Calculations on Al3GaP2As2 (No. 38) with revM06 yield a calculated smallest direct gap of 3.454 eV.